Compound  Space group  Functional  Result
CaCuPtO4  Imma  r2SCAN+U  electrons per atom (filled shells, Cu 3d) 9.2; band centre from the valence band top (filled shells, Cu 3d) -3.59 eV; electrons per atom (filled shells, Pt 5d) 7.6; band centre from the valence band top (filled shells, Pt 5d) -3.72 eV; electrons per atom (filled shells, O 2p) 5.1; band centre from the valence band top (filled shells, O 2p) -3.55 eV
Sc₂Mg₃Zr₂  Cmmm  DFT (r2SCAN)  electrons per atom (filled shells, Sc 3d) 2.0; band centre from the Fermi level (filled shells, Sc 3d) -0.94 eV; electrons per atom (filled shells, Zr 4d) 3.1; band centre from the Fermi level (filled shells, Zr 4d) -1.05 eV
Na₂Ca₃PaTe₆  C2/m  r2SCAN+rVV10  electrons per atom (filled shells, Pa 6d) 2.5; electrons per atom (filled shells, Pa 5f) 1.9; band centre from the valence band top (filled shells, Pa 5f) -0.70 eV; electrons per atom (filled shells, Te 5s) 1.8; band centre from the valence band top (filled shells, Te 5s) -10.72 eV; electrons per atom (filled shells, Te 5p) 5.0
TiNi₆Ga  P4/mmm  DFT (r2SCAN)  electrons per atom (filled shells, Ga 4p) 2.6; band centre from the Fermi level (filled shells, Ga 4p) -4.38 eV